Calculated properties

DFT (PBE) gives Mn3AgZn2 (No. 65) a total magnetic moment per atom of 1.6 μB/atom. DFT (PBE) gives Ba2O3 (I41md) a bulk modulus B0 of 55 GPa.